## amorphous InGaZnO<sub>4</sub> generated with a cooling rate of 270 K/ps, O atom (bonded to 4 In; 3.45 Å from the defect) at an O vacancy holding one H (charge +1; as H on metal; the missing O was bonded to 2 In and 2 Zn; nearest metals Zn at 2.0 Å, Zn at 2.0 Å, In at 2.1 Å, Zn at 3.2 Å and Ga at 3.3 Å)
r²SCAN results
remark: not checked against measurements; a learned potential made the glass; includes a lasting rearrangement of the glass; without the cell's charged background, about 0.2 eV higher per unit of positive charge; with the core hole its sign may differ
O 1s binding energy shift in the initial-state approximation, relative to the O mean in the pristine film: 0.20 eV
O 1s binding energy shift in the initial-state approximation, relative to the same atom without the defect: 0.06 eV